Simulation summary

## VAlGa2Mg2S6Se2 in #8
MVS results
optical absorption threshold at 10 per micron: 3.169 eV
reflectance at 589 nm: 16.35 %
index of refraction n for 589 nm light: 2.358
extinction coefficient at 589 nm: 0.005
index of refraction n for 193 nm light: 2.434
extinction coefficient at 193 nm: 1.250

## AgPt2Mg6(10-10) surface in #164, 4.0 Å thick layer
DFT-PBEsol results
remark: doubtful
N(E) within ~0.2 eV of EF: 0.415 states/eV per atom

## RhPt3 in R-3m, (11-20) surface, 5.5 Å film
r2SCAN+SOC results
WF: 5.27 eV

## TaHfSe2Te2 in #2, neutral tellurium antisite on the selenium site (next to 2 Hf and 1 Ta), 24-atom cell, chemical potentials of the pure elements
vdW-DF-cx results
remark: doubtful: it includes the strain energy of another functional's geometry
energy of formation: 0.83 eV

## ordered In0.6Al0.4As in #119, silicon dopant on an indium site (site 2 of 2), 1 of 9 replaced
DFT-r2SCAN results
cell length a: 4.174 Å
cell length c: 29.63 Å
avg. dopant–NN distance (4 neighbors): 2.412 Å
volume change per atom: -1.092 %

## AlIn5As6 in #146
r2SCANh results
computed band gap Eg: 0.99 eV

## Ta5AlSi2 in Fmmm, In substituting for Al, 1 in 4
DFT-r2SCAN results
substitution energy: 1.33 eV

## stannite Cu2HgSiTe4 in I-42m, Zn substituting for Si, 1 in 4
r2SCAN+rVV10 results
remark: doubtful: it includes the strain energy of another functional's geometry
substitution energy: -0.29 eV